Within DFT-LDA, Cr3NbC4 (Pm-3m) (remark: doubtful) is found to have a formation energy from the elements of 0.02 eV per atom.

Within HSE, Sn6AgBa (P4/mmm) (remark: doubtful: it includes the strain energy of another functional's geometry) is found to have a formation energy from the elements of -0.14 eV per atom.

CuSrOF (P4/nmm) was studied in HSE (remark: doubtful: it includes the strain energy of another functional's geometry), where its formation energy from the elements equals -2.13 eV per atom.

Within rSCAN, Sn2Cd2STe3 (Pmmm) (remark: doubtful: it includes the strain energy of another functional's geometry) is found to have a formation energy from the elements of -0.35 eV per atom.

Within OFR2, AlPdLa2 (P4/mmm) is found to have a formation energy from the elements of -0.49 eV per atom.

Ni3Pt3Mn2 (P1) was studied in MS-PBEl (remark: doubtful: it includes the strain energy of another functional's geometry), where its formation energy from the elements equals -0.15 eV per atom.

GaCo4Mn3 (P4/mmm) was studied in PET-OMat-S (machine-learned potential), where its formation energy from the elements equals -0.14 eV per atom.

Within r²SCAN, Ga4PdSc5 (P4/mmm) is found to have a formation energy from the elements of -0.72 eV per atom.

Within GGA-PBEsol, NdZnPO (R-3m) is found to have a formation energy from the elements of -1.83 eV per atom.

Zr4C2NO (P-1) was studied in SevenNet-l3i5 (machine-learned potential), where its formation energy from the elements equals -1.54 eV per atom.

Within MACE-MPA-0 (machine-learned potential), MnFe4Pt3Co4 (Pmmm) is found to have a formation energy from the elements of -0.11 eV per atom.

barium platinate (BaPtO3) (Cmcm) was studied in GGA-PBEsol, where its formation energy from the elements equals -1.55 eV per atom.